First-principles data

Task: estimate the r2SCAN meta-GGA result for Cs₂CaICl₃ [Immm, orthorhombic] (remark: doubtful).
Answer: hole mass (harmonic mean over directions) 1.805 m_e